Calculations on one Kr atom in amorphous Si₄₀O₄₀N₁₈C₁₀H₁₄ cell representing SiOCN with 11 at.% H (most stable location in one simulation box, center-to-nearest-atom distance in undisturbed glass: 2.99 Å, shortest contact: Kr···H 3.00 Å) with rev-vdW-DF2 on r²SCAN+rVV10 geometries (remark: not checked against measurements; the glass is a bond-switching model) yield a gas insertion energy E_ins (w.r.t. the free gas, negative for binding) of -0.31 eV. With PBEsol on r²SCAN geometries, we obtain for an additional niobium atom in the amorphous Ti₃₇Al₂₇C₃₆ matrix (relaxation started from the biggest holes in the network, averaged over sites) (remark: not checked against measurements; a learned potential made the glass) an E_sol (ref. bulk Nb) of -0.14 eV. Calculations on an Al atom occupying a Nb lattice site (AlNb) in N3 Nb4 (space group #139) (most stable of the symmetry-inequivalent sites) with optB86b-vdW on r²SCAN geometries (remark: not checked against measurements) yield a heat of solution of aluminum (references: bulk Al and bulk Nb) of 0.87 eV. Calculations on C trapped at a vacancy of Al in NiAl (space group Pm-3m) (C next to 5 Ni and 1 Al, host Ni displaced off the lattice sites, including the vacancy's formation, C taken from CH4 with release of H2, removed Al referred to the pure element) with r²SCAN+rVV10 on rescaled r²SCAN geometries (remark: not checked against measurements) yield an E_sol (no ZPE) of 5.39 eV and a solution energy E_sol with r²SCAN ZPE of 4.83 eV.